GFN1-xTB (tight binding) predicts that Ge5C3 (space group P-43m) has a Voigt–Reuss–Hill shear modulus of 69.04 GPa, a polycrystalline Young's modulus (Hill) of 173.9 GPa, a highest Γ-point phonon frequency of the simulation cell of 513.4 cm-1, a ΔE$_{mix}$ vs. Fd$\bar{3}$m C and Fd$\bar{3}$m Ge of 1015 meV/atom, a Poisson's ratio (Voigt–Reuss–Hill average) of 0.260 and an empirically estimated Vickers hardness of 10.43 GPa. DFT (PBEsol) gives SnCd$_2$O$_4$(010) surface (space group Pbam) (10.0 Å film) an electron affinity (EA) of 5.3 eV. DFT (PBEsol) gives GeSiN$_2$O(001) surface (space group P2$_1$) (9.6 Å film) a surface energy σ of 1.6 J m-2. DFT (PBE) predicts that AlGa$_2$As$_3$(100) surface (space group I$\bar{4}$m2) (8.1 Å film) has a mean nearest-neighbour (NN) spacing of 2.472 Å, a slab thickness between the outermost nuclei of 6.635 Å and a shortest interatomic distance of 2.449 Å. SevenNet-l3i5 (machine-learned potential) gives Zn-site Ga in ZnCd$_3$Te$_4$ (space group P$\bar{4}$3m) (1 in 4) a ΔE$_{sub}$ of 0.3 eV. PBE+D3(BJ) predicts that chalcopyrite MgSiN$_2$(110) surface (space group I$\bar{4}$2d) (9.8 Å film) has an IP of 5.3 eV. DFT (PBE) gives a neutral In monovacancy (next to 6 In and 6 Ti) in InTiZrN (space group P$\bar{6}$m2) (32-atom cell) a mean radial displacement of the defect's first coordination shell (positive outward) of -0.003 Å and a maximum displacement of a host atom from its unrelaxed position of 0.049 Å. Measurements on Pt2Si (I4/mmm) find a work function of 5.6 eV. DFT (PBE) gives the (100) surface of Pt2Si (space group I4/mmm) (9.9 Å film) an E$_{vac}$ − E$_F$ of 5.2 eV. DFT (PBEsol) predicts that Ni$_2$GeSi(001) surface (space group P2$_1$/m) (5.7 Å film) has a mean nearest-neighbour (NN) spacing of 2.278 Å, a slab thickness between the outermost nuclei of 4.425 Å and a shortest interatomic distance of 2.248 Å. DFT (PBE) predicts that N substituting for O in rhombohedral LaAlO3 (space group R-3c) (16.7% N) has a calculated occupied-unoccupied gap of 0.000 eV. r2SCAN meta-GGA predicts that Co$_4$TiZr$_3$Sb$_4$ (space group P$\bar{4}$3m) has a density ρ of 7.958 g/cm³, a mean nearest-neighbour (NN) spacing of 2.591 Å, a unit cell dimension a of 6.018 Å, an average bond length from Ti to its 4 closest atoms of 2.562 Å and an average bond length from Zr to its 4 closest atoms of 2.620 Å. DFT (PBEsol) predicts that GaTlZnO$_4$ (space group R3m) has a calculated largest eigenvalue gap in the neighborhood of the Fermi level of 0.390 eV and a calculated occupied-unoccupied gap of 0.390 eV. PET-OMAD-S (machine-learned potential) gives a sheet of W4TeS7 a ΔE$_{mix}$ vs. isostructural 2D WTe$_2$ and 2D WS$_2$ of -0.305 meV/atom. Experimentally, CdTe (F-43m) has an electronic permittivity of 7.2 (zincblende, 300 K) and a refractive index of 2.74 (at 1550 nm). DFT (PBEsol) predicts that CdTe (remark: doubtful) has a relative permittivity ε$_r$ (electronic contribution, averaged over directions) of 9.828 and a polarization-averaged long-wavelength refractive index of 3.135. DFT (PBE) gives GaInAs$_2$(100) surface (space group C2) (8.4 Å film) an IP of 5.0 eV. DFT (PBE) predicts that Fe$_2$SeTe (space group P$\bar{6}$m2) has a net magnetization of 0.8 Bohr magnetons per atom.